Relaxed structures from a DFT study of SiH2I adsorbed on Si-terminated CoSi2(111) precovered with 4.0 (Cp) per nm²

They can include metastable forms and reference structures, such as a clean host or a free molecule. Learned potentials proposed many of the starting structures, and made any amorphous part.

A slab (C30Co48H32ISi97), relaxed in rev-vdW-DF2 with the first 72 atoms held:
208
Lattice="13.1029 0 0 -6.5515 11.3475 0 0 0 30" pbc="T T F"
Si 4.368 0 6
Si 10.919 0 6
Si 1.092 1.891 6
Si 7.643 1.891 6
Si -2.184 3.783 6
Si 4.368 3.783 6
Si 1.092 5.674 6
Si 7.643 5.674 6
Si -2.184 7.565 6
Si 4.368 7.565 6
Si -5.46 9.456 6
Si 1.092 9.456 6
Co 2.184 0 6.772
Co 8.735 0 6.772
Co -1.092 1.891 6.772
Co 5.46 1.891 6.772
Co 2.184 3.783 6.772
Co 8.735 3.783 6.772
Co -1.092 5.674 6.772
Co 5.459 5.674 6.772
Co -4.368 7.565 6.772
Co 2.184 7.565 6.772
Co -1.092 9.456 6.772
Co 5.459 9.456 6.772
Si 0 0 7.544
Si 6.551 0 7.544
Si 3.276 1.891 7.544
Si 9.827 1.891 7.544
Si 0 3.783 7.544
Si 6.551 3.783 7.544
Si -3.276 5.674 7.544
Si 3.276 5.674 7.544
Si 0 7.565 7.544
Si 6.551 7.565 7.544
Si -3.276 9.456 7.544
Si 3.276 9.456 7.544
Si 2.184 0 9.088
Si 8.735 0 9.088
Si -1.092 1.891 9.088
Si 5.46 1.891 9.088
Si 2.184 3.783 9.088
Si 8.735 3.783 9.088
Si -1.092 5.674 9.088
Si 5.459 5.674 9.088
Si -4.368 7.565 9.088
Si 2.184 7.565 9.088
Si -1.092 9.456 9.088
Si 5.459 9.456 9.088
Co 0 0 9.861
Co 6.551 0 9.861
Co 3.276 1.891 9.861
Co 9.827 1.891 9.861
Co 0 3.783 9.861
Co 6.551 3.783 9.861
Co -3.276 5.674 9.861
Co 3.276 5.674 9.861
Co 0 7.565 9.861
Co 6.551 7.565 9.861
Co -3.276 9.456 9.861
Co 3.276 9.456 9.861
Si 4.368 0 10.633
Si 10.919 0 10.633
Si 1.092 1.891 10.633
Si 7.643 1.891 10.633
Si -2.184 3.783 10.633
Si 4.368 3.783 10.633
Si 1.092 5.674 10.633
Si 7.643 5.674 10.633
Si -2.184 7.565 10.633
Si 4.368 7.565 10.633
Si -5.46 9.456 10.633
Si 1.092 9.456 10.633
Si -0.005 0.011 12.172
Si 3.275 1.882 12.172
Si 9.822 1.91 12.17
Si 0.025 3.81 12.18
Si 6.556 3.783 12.178
Si 3.304 5.676 12.174
Si 9.82 5.664 12.174
Si 6.534 7.543 12.18
Si 0.011 7.582 12.17
Si -3.277 9.458 12.165
Si 3.28 9.465 12.172
Si -0.005 11.326 12.166
Co 10.91 0.041 12.935
Co 1.082 1.903 12.946
Co 7.65 1.872 12.93
Co -2.162 3.775 12.946
Co -2.178 7.569 12.934
Co 7.639 9.455 12.914
Co 4.373 3.786 12.975
Co 1.134 5.723 12.958
Co 7.639 5.665 13.003
Co 4.347 7.566 12.999
Co 1.107 9.451 12.959
Co -2.182 11.332 12.972
Si 5.469 1.879 13.613
Si -1.076 5.688 13.623
Si 8.728 7.574 13.636
Si 5.458 9.472 13.621
Si 8.732 0.011 13.725
Si 2.192 3.791 13.651
Si 8.737 3.768 13.681
Si 5.453 5.67 13.739
Si -1.103 9.449 13.72
Si -4.375 11.342 13.682
Si -1.079 1.905 13.753
Si 2.201 7.578 13.801
Si 10.904 0.075 15.208
Si 1.092 1.87 15.248
Si -2.266 7.508 15.242
Si 7.619 9.428 15.235
Si 1.066 9.46 15.2
Si 7.641 1.866 15.258
Si 10.914 3.753 15.26
Si 1.2 5.684 15.258
Si 4.377 7.5 15.346
Si -2.26 11.258 15.314
Si 4.414 3.792 15.358
Si 7.635 5.629 15.411
Co 5.445 1.821 15.85
Co 2.198 3.748 15.912
Co -1.055 5.652 15.876
Co 8.686 7.556 15.895
Co 5.413 9.49 15.869
Co 8.743 3.733 15.952
Co 5.465 5.668 16.031
Co -1.107 9.363 16.046
Co -4.461 11.326 16.012
Co 2.198 11.324 16.098
Co 12.01 1.872 16.209
Co 2.181 7.574 16.278
Si 0.032 3.83 16.513
Si -0.064 7.497 16.496
Si 3.316 9.49 16.49
Si 6.484 0.003 16.639
Si 6.517 11.293 16.588
Si 3.3 1.867 16.695
Si 9.781 1.908 16.689
Si -3.222 5.625 16.722
Si -3.317 9.407 16.709
Si 6.563 3.718 16.802
Si 6.526 7.677 16.846
Si 3.258 5.579 16.95
C -0.098 8.898 18.026
C 2.015 10.227 18.014
C 1.937 -0.001 18.104
C 1.115 7.928 18.089
C 2.363 8.71 18.09
C 0.482 10.314 18.183
C 2.822 1.2 18.496
Si -1.002 2.236 18.458
H 5.208 2.876 18.498
H 8.541 6.185 18.506
C -3.838 10.084 18.498
C 9.598 5.883 18.621
H 0.981 0.028 18.664
C 6.22 3.294 18.688
H 5.245 7.272 18.71
H 7.392 1.34 18.836
H 1.237 3.82 18.783
H 1.039 7.087 18.785
C 6.147 7.904 18.81
H -2.632 7.957 18.845
H 3.117 8.405 18.826
H -0.845 8.63 18.773
H 5.097 9.933 18.77
H 2.574 10.81 18.755
H -1.312 3.651 18.852
C 3.032 5.203 18.928
H 2.287 2.011 19.012
H 3.797 4.405 18.98
H -4.447 9.3 18.97
H 0.293 1.949 19.149
H 0.21 10.731 19.169
C 3.911 0.597 19.298
C 7.051 2.241 19.334
C 1.711 4.637 19.312
C -2.708 6.959 19.256
C 5.789 9.272 19.282
C -2.717 10.595 19.318
H 9.241 3.78 19.408
C 9.72 4.743 19.559
H 5.585 5.274 19.615
C 6.117 4.342 19.738
H 4.67 1.182 19.822
C 7.05 7.404 19.886
H -2.039 9.949 19.878
C 3.272 6.222 19.999
H 7.448 6.399 19.959
H 4.176 6.809 20.136
I 10.65 1.09 20.235
C 1.243 5.246 20.435
C -2.18 6.495 20.421
C 6.437 9.536 20.451
C 7.323 2.611 20.615
C -2.611 5.121 20.615
C 7.223 8.377 20.823
C 6.744 3.916 20.866
H 0.304 5.018 20.936
C 2.219 6.23 20.863
H 6.362 10.46 21.022
H -1.55 7.06 21.11
H 7.91 2.042 21.333
H -2.342 4.489 21.462
H 2.133 6.86 21.748
H 7.837 8.291 21.718
H 6.818 4.468 21.803

A slab (C30Co48H32ISi97), relaxed in rev-vdW-DF2 with the first 72 atoms held:
208
Lattice="13.1029 0 0 -6.5515 11.3475 0 0 0 30" pbc="T T F"
Si 4.368 0 6
Si 10.919 0 6
Si 1.092 1.891 6
Si 7.643 1.891 6
Si -2.184 3.783 6
Si 4.368 3.783 6
Si 1.092 5.674 6
Si 7.643 5.674 6
Si -2.184 7.565 6
Si 4.368 7.565 6
Si -5.46 9.456 6
Si 1.092 9.456 6
Co 2.184 0 6.772
Co 8.735 0 6.772
Co -1.092 1.891 6.772
Co 5.46 1.891 6.772
Co 2.184 3.783 6.772
Co 8.735 3.783 6.772
Co -1.092 5.674 6.772
Co 5.459 5.674 6.772
Co -4.368 7.565 6.772
Co 2.184 7.565 6.772
Co -1.092 9.456 6.772
Co 5.459 9.456 6.772
Si 0 0 7.544
Si 6.551 0 7.544
Si 3.276 1.891 7.544
Si 9.827 1.891 7.544
Si 0 3.783 7.544
Si 6.551 3.783 7.544
Si -3.276 5.674 7.544
Si 3.276 5.674 7.544
Si 0 7.565 7.544
Si 6.551 7.565 7.544
Si -3.276 9.456 7.544
Si 3.276 9.456 7.544
Si 2.184 0 9.088
Si 8.735 0 9.088
Si -1.092 1.891 9.088
Si 5.46 1.891 9.088
Si 2.184 3.783 9.088
Si 8.735 3.783 9.088
Si -1.092 5.674 9.088
Si 5.459 5.674 9.088
Si -4.368 7.565 9.088
Si 2.184 7.565 9.088
Si -1.092 9.456 9.088
Si 5.459 9.456 9.088
Co 0 0 9.861
Co 6.551 0 9.861
Co 3.276 1.891 9.861
Co 9.827 1.891 9.861
Co 0 3.783 9.861
Co 6.551 3.783 9.861
Co -3.276 5.674 9.861
Co 3.276 5.674 9.861
Co 0 7.565 9.861
Co 6.551 7.565 9.861
Co -3.276 9.456 9.861
Co 3.276 9.456 9.861
Si 4.368 0 10.633
Si 10.919 0 10.633
Si 1.092 1.891 10.633
Si 7.643 1.891 10.633
Si -2.184 3.783 10.633
Si 4.368 3.783 10.633
Si 1.092 5.674 10.633
Si 7.643 5.674 10.633
Si -2.184 7.565 10.633
Si 4.368 7.565 10.633
Si -5.46 9.456 10.633
Si 1.092 9.456 10.633
Si 0.019 0.008 12.169
Si 3.283 1.91 12.178
Si 9.848 1.877 12.18
Si 0.005 3.803 12.167
Si 6.554 3.779 12.162
Si 3.286 5.696 12.174
Si 9.799 5.678 12.166
Si -0.016 7.578 12.176
Si 6.544 7.566 12.169
Si 3.302 9.429 12.181
Si -3.301 9.473 12.174
Si 0.003 11.34 12.169
Co 7.663 1.89 12.933
Co 10.911 3.793 12.942
Co 1.105 5.705 12.931
Co 7.617 5.668 12.945
Co -2.208 7.574 12.921
Co 1.111 9.442 12.938
Co 4.365 0.001 12.972
Co 1.095 1.908 12.97
Co 4.383 3.818 12.959
Co 4.389 7.553 13.021
Co 7.615 9.461 12.977
Co 4.394 11.319 12.957
Si -1.092 1.898 13.626
Si 5.468 1.9 13.624
Si -1.103 5.689 13.63
Si 2.185 0.018 13.692
Si 2.186 3.808 13.675
Si 8.742 3.771 13.707
Si -4.374 7.574 13.685
Si -1.099 9.456 13.658
Si 2.197 11.334 13.653
Si 5.459 5.668 13.787
Si 2.186 7.575 13.757
Si 5.468 9.452 13.785
Si 7.635 1.818 15.241
Si 1.08 5.72 15.233
Si 7.665 5.651 15.176
Si -2.265 7.633 15.236
Si 1.066 9.466 15.242
Si 1.134 1.962 15.332
Si 4.31 3.801 15.266
Si 10.898 3.815 15.27
Si 4.332 7.541 15.302
Si -5.433 9.535 15.283
Si 4.408 11.33 15.259
Si -2.188 11.346 15.387
Co -1.105 1.931 15.869
Co 5.447 1.92 15.872
Co 2.15 3.869 15.948
Co -1.099 5.726 15.89
Co -1.085 9.463 15.926
Co 2.198 11.312 15.94
Co 2.188 0.028 15.962
Co 8.684 7.577 16.001
Co 8.691 3.78 16.064
Co 2.202 7.583 16.175
Co 5.488 9.447 16.233
Co 5.457 5.662 16.328
Si 6.584 7.55 16.442
Si 9.818 1.861 16.529
Si 6.537 3.702 16.497
Si -0.066 7.585 16.531
Si -3.177 5.699 16.639
Si 3.256 9.488 16.631
Si 0.038 0.121 16.686
Si 3.21 5.644 16.728
Si 6.555 0.007 16.814
Si 3.288 1.934 16.798
Si -0.043 3.869 16.792
Si -3.264 9.441 16.851
C 7.972 4.49 18.003
C 7.849 6.962 17.974
C 6.485 4.912 18.123
C 6.407 6.387 18.1
C 8.792 5.769 18.175
C 6.014 9.819 18.202
C 4.578 9.5 18.322
Si 1.782 7.475 18.434
H 6.774 9.116 18.54
H 1.924 2.548 18.605
H 10.479 3.242 18.615
C 6.184 11.245 18.637
C 2.976 2.244 18.723
H -0.071 2.434 18.714
H 6.999 2.425 18.715
C -0.355 3.504 18.715
H 8.25 3.717 18.725
H 8.038 7.759 18.699
H 4.329 8.492 18.673
C 6.328 0.285 18.76
H 5.241 0.505 18.756
H 5.741 6.848 18.841
H -1.255 7.81 18.813
C -3.015 9.271 18.828
H 3.875 4.314 18.897
H 5.878 4.41 18.883
H 0.695 6.531 18.861
H -2.44 10.213 18.935
H 1.463 8.815 19.014
C 3.959 10.664 18.982
C 11.427 0.31 19.135
H 0.522 0.198 19.201
C 7.086 1.472 19.213
C -1.772 3.659 19.15
H 9.299 5.824 19.151
C 3.8 3.317 19.32
C -2.16 8.148 19.31
H 2.911 10.712 19.269
H 2.58 0.196 19.595
H 11.224 1.283 19.58
C 3.1 1.135 19.692
C 0.411 4.231 19.769
H 1.494 4.32 19.8
C -4.113 9.3 19.85
H -0.329 9.613 19.822
C 0.113 10.603 19.778
H -4.946 9.994 19.868
C 7.802 1.171 20.331
C -1.809 4.354 20.318
I 3.355 6.807 20.428
C 4.358 2.869 20.479
C -2.651 7.663 20.483
C 3.915 1.51 20.717
C -0.455 4.713 20.701
C 0.974 11.138 20.69
C -3.863 8.377 20.82
H 8.455 1.848 20.884
H 10.394 4.594 20.886
H 5.01 3.439 21.141
H -2.193 6.881 21.084
H 4.198 0.893 21.571
H -0.176 5.276 21.591
H 1.388 10.618 21.555
H -4.478 8.202 21.703

A slab (C30Co48H32ISi97), relaxed in rev-vdW-DF2 with the first 72 atoms held:
208
Lattice="13.1029 0 0 -6.5515 11.3475 0 0 0 30" pbc="T T F"
Si 4.368 0 6
Si 10.919 0 6
Si 1.092 1.891 6
Si 7.643 1.891 6
Si -2.184 3.783 6
Si 4.368 3.783 6
Si 1.092 5.674 6
Si 7.643 5.674 6
Si -2.184 7.565 6
Si 4.368 7.565 6
Si -5.46 9.456 6
Si 1.092 9.456 6
Co 2.184 0 6.772
Co 8.735 0 6.772
Co -1.092 1.891 6.772
Co 5.46 1.891 6.772
Co 2.184 3.783 6.772
Co 8.735 3.783 6.772
Co -1.092 5.674 6.772
Co 5.459 5.674 6.772
Co -4.368 7.565 6.772
Co 2.184 7.565 6.772
Co -1.092 9.456 6.772
Co 5.459 9.456 6.772
Si 0 0 7.544
Si 6.551 0 7.544
Si 3.276 1.891 7.544
Si 9.827 1.891 7.544
Si 0 3.783 7.544
Si 6.551 3.783 7.544
Si -3.276 5.674 7.544
Si 3.276 5.674 7.544
Si 0 7.565 7.544
Si 6.551 7.565 7.544
Si -3.276 9.456 7.544
Si 3.276 9.456 7.544
Si 2.184 0 9.088
Si 8.735 0 9.088
Si -1.092 1.891 9.088
Si 5.46 1.891 9.088
Si 2.184 3.783 9.088
Si 8.735 3.783 9.088
Si -1.092 5.674 9.088
Si 5.459 5.674 9.088
Si -4.368 7.565 9.088
Si 2.184 7.565 9.088
Si -1.092 9.456 9.088
Si 5.459 9.456 9.088
Co 0 0 9.861
Co 6.551 0 9.861
Co 3.276 1.891 9.861
Co 9.827 1.891 9.861
Co 0 3.783 9.861
Co 6.551 3.783 9.861
Co -3.276 5.674 9.861
Co 3.276 5.674 9.861
Co 0 7.565 9.861
Co 6.551 7.565 9.861
Co -3.276 9.456 9.861
Co 3.276 9.456 9.861
Si 4.368 0 10.633
Si 10.919 0 10.633
Si 1.092 1.891 10.633
Si 7.643 1.891 10.633
Si -2.184 3.783 10.633
Si 4.368 3.783 10.633
Si 1.092 5.674 10.633
Si 7.643 5.674 10.633
Si -2.184 7.565 10.633
Si 4.368 7.565 10.633
Si -5.46 9.456 10.633
Si 1.092 9.456 10.633
Si 13.092 0.008 12.174
Si 3.274 1.872 12.173
Si 9.831 1.911 12.169
Si 0.025 3.81 12.177
Si 6.555 3.79 12.175
Si -3.28 5.683 12.178
Si 3.306 5.67 12.17
Si 6.53 7.545 12.181
Si 0.006 7.583 12.165
Si -3.288 9.456 12.163
Si 3.27 9.461 12.174
Si -0.007 11.326 12.166
Co 10.907 0.033 12.94
Co 1.078 1.903 12.94
Co 7.658 1.875 12.915
Co -2.161 3.785 12.94
Co 7.635 9.451 12.913
Co 4.371 3.78 12.978
Co 1.135 5.724 12.951
Co 7.64 5.67 12.998
Co -2.171 7.597 12.967
Co 4.344 7.562 12.996
Co 1.089 9.454 12.966
Co -2.179 11.311 12.986
Si 5.476 1.878 13.588
Si 2.189 3.786 13.649
Si -1.075 5.692 13.606
Si 5.451 9.468 13.631
Si 8.735 0.015 13.724
Si -1.086 1.906 13.748
Si 8.742 3.78 13.674
Si 5.453 5.673 13.738
Si 8.723 7.574 13.653
Si -4.385 11.343 13.672
Si 2.202 7.581 13.79
Si -1.095 9.454 13.787
Si 10.874 0.073 15.223
Si 1.074 1.885 15.239
Si 7.624 1.916 15.218
Si 1.195 5.686 15.243
Si 1.073 9.434 15.198
Si 7.613 9.428 15.228
Si 10.894 3.753 15.256
Si -2.25 7.561 15.274
Si -2.289 11.267 15.306
Si 4.392 3.83 15.362
Si 7.635 5.654 15.406
Si 4.368 7.524 15.351
Co 5.41 1.84 15.82
Co 8.726 3.739 15.948
Co 2.18 3.768 15.915
Co -1.079 5.654 15.85
Co 8.706 7.575 15.915
Co 5.425 9.502 15.883
Co 5.465 5.693 16.03
Co -4.467 11.332 15.984
Co 2.137 11.315 16.115
Co 11.989 1.873 16.194
Co 2.155 7.596 16.269
Co -1.067 9.412 16.253
Si 6.496 0.064 16.48
Si 0.011 3.833 16.507
Si -0.065 7.442 16.484
Si 3.335 9.499 16.52
Si 6.526 11.309 16.609
Si 3.274 1.884 16.681
Si 9.751 1.9 16.686
Si -3.238 5.628 16.724
Si 6.537 3.721 16.798
Si -3.341 9.43 16.751
Si 3.246 5.61 16.949
Si 6.54 7.688 16.857
C 1.602 10.324 17.95
C 1.795 0.004 18.068
C 1.093 7.913 18.093
C -0.234 8.685 18.098
C 2.213 8.899 18.073
C 0.068 10.142 18.052
Si -1.066 2.233 18.436
C 2.689 1.209 18.454
H 5.101 2.935 18.468
H 8.437 6.053 18.463
C -3.989 10.092 18.497
C 9.507 5.826 18.625
H 0.853 0.047 18.663
C 6.132 3.29 18.679
H 5.278 7.232 18.71
H 2 10.996 18.721
H 7.17 1.263 18.834
H -1.413 3.631 18.848
H 1.208 3.862 18.807
H 1.138 7.079 18.794
C 6.16 7.891 18.827
H -0.964 8.311 18.817
H 5.055 9.888 18.759
H -0.438 10.705 18.849
H 2.139 2.037 18.924
C 3.002 5.256 18.928
H -2.882 7.95 18.945
H 2.929 8.742 18.896
H -4.616 9.303 18.936
H 3.775 4.468 19.004
H 0.193 1.948 19.195
C 3.72 0.614 19.337
C 6.898 2.191 19.327
C 1.688 4.683 19.328
C -2.898 6.934 19.32
C 5.742 9.242 19.296
H 9.227 3.694 19.362
C -2.921 10.612 19.381
C 9.657 4.675 19.547
H 5.611 5.304 19.604
C 6.093 4.344 19.726
H 4.455 1.209 19.883
C 7.046 7.414 19.93
C 3.237 6.297 19.98
H 7.482 6.426 20.008
H -2.281 9.966 19.986
I 10.502 0.994 20.084
H 4.127 6.91 20.09
C 1.226 5.298 20.451
C -2.381 6.472 20.491
C 6.336 9.517 20.491
C 7.207 2.552 20.602
C -2.736 5.071 20.639
C 6.707 3.891 20.85
C 2.194 6.299 20.857
C 7.146 8.382 20.881
H 0.291 5.07 20.961
H 6.21 10.434 21.065
H -1.815 7.056 21.219
H 7.765 1.953 21.32
H -2.466 4.437 21.485
H 2.107 6.942 21.733
H 6.823 4.443 21.782
H 7.731 8.309 21.798
